First-principles data

- ordered Hf0.5Zr0.5O2 (Pc, no. 7), C_O–W_Hf, an ordered alloy, in its lowest form at each charge: r2SCAN meta-GGA (remark: not checked against measurements) relaxation volume (charge -1, Fermi level at the valence band top) 4.1 Å³, relaxation volume (charge -1, Fermi level at the conduction band bottom) 2.0 Å³
- α-cristobalite SiO2(101) with 4.9 F atoms per nm², ligand transfer F* + CCl4 → Cl* + CFCl3, which hands Cl to a top Si atom (originally bonded to 3 O and 1 F), 1.63 nm² cell: r2SCAN+rVV10 (remark: not checked against measurements) adsorption energy before reaction (negative if bound) -0.37 eV, reaction energy (from the separated reactants to the separated products) 0.28 eV, reaction energy (from the separated reactants to the adsorbed products, before desorption) -0.08 eV, desorption energy of the gaseous product 0.36 eV
- RuAl/Hf0.5Zr0.5O2/RuAl capacitor (polar Pca2_1 (001) film, (110) electrodes, short-circuited), 8 cation planes thick, ordered alloy, CsCl-type RuAl strained to fit the film, abrupt single-domain model, polarization counted from cubic fluorite, with 1/2 N added for each outermost cation at its top interface, polarized toward the top interface: LDA on r2SCAN+rVV10 geometries (remark: not checked against measurements) out-of-plane electric field in the film (negative if it opposes the polarization) -1.0 MV/cm
- F-covered Ir(100) at a coverage of 3.4 F atoms/nm², starting from the clean surface, reaction F(g) → F(surface), 1.18 nm² cell: rev-vdW-DF2//r2SCAN+rVV10 (remark: r2SCAN+rVV10 missed its lab check) mean reaction energy (from zero up to this coverage) -3.93 eV
- aluminum nitride (AlN), Hf_Al–Zr_Al, charge -1, spin 1/2, about Cs symmetry, nucleus: Al with 4 N at 1.83 to 1.90 Å, 3.22 Å from the atom with the most spin, mean of 2 alike: DD-PBE0 on HSE06 geometries quadrupole coupling eQVzz/h of ²⁷Al -3.51 MHz, net spin on the atom (in its Voronoi cell) 0.005 electrons
- Al(CH3)BrCl on the Al-terminated (110) surface of D0₂₃ ZrAl3: detailed balance with unit sticking on r2SCAN+rVV10//rev-vdW-DF2 (remark: the same calculation in rev-vdW-DF2 missed its lab check on binding energies) log10 of the desorption rate constant in s⁻¹ (200 °C) -4.3, log10 of the desorption rate constant in s⁻¹ (300 °C) -0.6, log10 of the desorption rate constant in s⁻¹ (400 °C) 2.0
- bixbyite In2O3 (Ia-3), Zn on In's site next to interstitial H, on the In site with 6 O neighbours at a mean 2.19 Å, net spin 1 μB at charge +1 and 0 μB at charge 0, in a metastable form at charge 0: HSE06 hybrid DFT (remark: the host also self-traps holes; such energies were too low in their lab check) vertical photoionization energy (hole release from charge +1) 1.69 eV
- hafnium diboride (HfB2) (P6/mmm, no. 191), point defect Ni_i: r2SCAN meta-GGA (remark: not checked against measurements; may not be converged with the cell's size; it pushes an atom of B off its site) solution energy (against bulk Ni) 6.15 eV
- dititanium nitride (Ti2N) (P42/mnm, no. 136), one Ar atom captured by the N monovacancy, Ar next to 6 Ti: RPBE on rescaled r2SCAN geometries (remark: not checked against measurements) binding energy of interstitial Ar to the vacancy (positive if they attract, without zero-point energy) 1.02 eV, binding energy of interstitial Ar to the vacancy (positive if they attract, with zero-point energy from r2SCAN) 1.02 eV
- fluorinated α-Al2O3(0001), θ(F) = 10.2 nm⁻², reaction Al(SCH3)* + F* + CH3SH(g) → Al(SCH3)2* + HF(g) at a top Al atom (originally bonded to 3 F and 3 O), in a rebuilt form of the surface, 1.37 nm² cell: RPBE//r2SCAN+rVV10 (remark: not checked against measurements; the surface has many rebuilt forms, and lower ones may exist) reaction energy of the ligand's uptake 0.84 eV
- SiHCl3* → SiHCl2* + Cl* on Si-terminated IrSi(011) (b < a < c) with 19.1 Ir nm⁻² preadsorbed, 1.57 nm² cell: harmonic transition-state theory on rev-vdW-DF2 (remark: this method missed its lab check on clean surfaces' barriers; an adsorbed state may be short-lived; the surface itself rearranges; the saddle is mainly another motion than the bond's breaking) log10 of the backward rate constant in s⁻¹ (300 °C, per site at unit coverages) -3.0
- a Si vacancy near the interface of SiO2 on the polar faces of 4H-SiC (model 4), 6.4 Å into the 4H-SiC from interface 2, the C face, (000-1), of 4H-SiC against SiO2, at a site bonded to 4 C: r2SCAN meta-GGA (remark: one site in one model; the defect moves or rebonds away from this site; a broken-symmetry spin state; the same calculation in HSE06 missed its lab check) transition level above valence band of 4H-SiC (+1/0) 1.60 eV, transition level above valence band of 4H-SiC (0/-1) 1.24 eV
- indium zinc oxide (amorphous, 1 In per 5 Zn), O atom (bonded to 4 Zn; 3.15 Å from the defect) at an O vacancy holding two H (charge +2; as one H on metal and a hydroxyl; the missing O was bonded to 2 In and 2 Zn; nearest metals Zn at 1.9 Å, Zn at 1.9 Å, In at 2.6 Å, In at 2.9 Å and Zn at 3.3 Å): HSE06 on r2SCAN geometries (remark: such values missed their lab check; a learned potential made the glass; the sign means little, as η is near 1) quadrupole coupling C_Q of ¹⁷O 2.32 MHz
- beta-silicon nitride, Si_N–Si_N, charge -1, spin 1/2, on the N site with 3 Si at a mean 1.73 Å and the N site with 3 Si at a mean 1.73 Å, about C1 symmetry: HSE06 hybrid DFT (remark: this charge is never the stable one) net spin on all the N atoms 0.39 electrons, net spin on all the Si atoms 0.61 electrons
- AlHI2 adsorbed on Al-terminated NiAl(100): rev-vdW-DF2 shortest bond from adsorbate Al to surface Al 2.54 Å, shortest bond from adsorbate I to surface Al 2.73 Å, Al-H bond length within the adsorbate 1.59 Å, Al-I bond length within the adsorbate 2.77 Å
- silicon carbide (SiC) (P63mc, no. 186), Cr_Si at a 90° Si-core Shockley partial on the (0001) basal plane, 4H polytype, Burgers vector 1/3⟨1-100⟩, line along ⟨11-20⟩, glide plane (0001), core structure: glide set, with the double-period reconstruction, one defect per 12.3 Å of line: r2SCAN meta-GGA distance from Cr to its nearest atom (in the bulk, charge 0) 1.95 Å, Löwdin charge of Cr (in the bulk, charge 0) 1.12 e, Hirshfeld moment of Cr (in the bulk, charge 0) 1.94 μB, relaxation volume (in the bulk, charge 0) 3.0 Å³
- rutile GeO2 (P42/mnm) doped with H on 2.08% of the O sites (1.5×10²¹ cm⁻³), periodic array of neutral dopants, at the undoped r2SCAN lattice, no spin-orbit coupling: LAK on r2SCAN geometries (remark: the same calculation in HSE06 missed its lab check; the Fermi level is uncertain) Fermi level above the valence band edge 3.957 eV, rise of the absorption edge 1.326 eV
- the reaction RuCl4* → RuCl3* + Cl* on Ru(0001) precovered with 23.6 B per nm², 1.02 nm² cell: RPBE//rev-vdW-DF2 (remark: the layer has a lower arrangement that the search missed; the barrier may be far too high, as the path may not begin at the reactant's lowest pose; the layer rearranges into a higher form than its reference, and a lower one may exist; the search may have missed a lower arrangement of the layer) energy of the transition state relative to the gas-phase reactant -2.44 eV, energy of the transition state less that on the clean surface, both relative to the gas 1.19 eV
- gas-phase dissociative electron attachment e⁻ + AsMe2(OtBu) → AsMe2 + OtBu⁻: ωB97M-V//ωB97X-D3(BJ) (remark: not checked against measurements) thermochemical threshold energy at 0 K 1.33 eV
- NbSi2 (P6222), Ta migration by the vacancy mechanism, on Nb's site, paired with a vacancy of Nb: r2SCAN meta-GGA (remark: not checked against measurements) solute-vacancy binding energy (positive if they attract) 0.00 eV
- tetragonal (P4mm) PbZr0.5Ti0.5O3(001) sandwiched between short-circuited Ni(001) electrodes, 17 cation planes thick, ending in (Zr,Ti)O2, ordered alloy, fcc Ni strained to fit the film, abrupt single-domain model, at the interface that the polarization points away from: r2SCAN+rVV10 (remark: not checked against measurements) areal density of contacts from the film's Ti to the electrode's Ni 12.6 per nm², shortest length of contacts from the film's Ti to the electrode's Ni 2.91 Å, mean length of contacts from the film's Ti to the electrode's Ni 2.92 Å
- substitutional nitrogen impurity (N_O) in amorphous In-Ga-Zn-O of composition In:Ga:Zn = 1:1:4, at an O site originally bonded to Ga at 1.83 Å, Zn at 1.98 Å, In at 2.05 Å, Fermi level at the conduction band minimum, against ½N2 and ½O2: HSE06 (relaxed in HSE06) (remark: a learned potential made the glass; not checked against measurements, and a related check on crystals missed; one site in one model; includes a lasting rearrangement of the glass) formation energy (charge +1) 4.95 eV
- indium gallium zinc oxide (ZnInGaO4) (R3m, no. 160), point defect Si_O, ordered model, (1 Zn + 3 In)-coordinated O site, charge +4, Si relaxed off the site, like an interstitial beside a vacancy: DFT (PBEsol) (remark: its small supercell probably lowers the symmetry; rough, as an atom is too loosely held to be harmonic) stretching force constant between Si and Zn (the nearest Zn among the neighbors of Si and of its starting site) 1.0 eV/Å²
- CH3CH(CH3)O* → CH3C(CH3)O* + H* on Co(0001): r2SCAN+rVV10//rev-vdW-DF2 (remark: not checked against measurements) reaction energy (each species adsorbed separately) 0.34 eV